Calculated properties

The reaction Si-H* + AlMe2(OiPr) → Si-Me* + AlHMe(OiPr) (ligand's swap with surface hydrogen) on Si(100)-(2×1), with one H on each dimer atom (1.18 nm² cell) was studied in transition-state theory on r2SCAN+rVV10 (remark: not checked against measurements), where its log10 of the rate constant of crossing the barrier in s⁻¹ (from the adsorbed state, 100 °C) equals -2.5, its log10 of the rate constant of crossing the barrier in s⁻¹ (from the adsorbed state, 200 °C) equals 0.4, its log10 of the rate constant of crossing the barrier in s⁻¹ (from the adsorbed state, 300 °C) equals 2.3 and its log10 of the rate constant of crossing the barrier in s⁻¹ (from the adsorbed state, 400 °C) equals 3.7.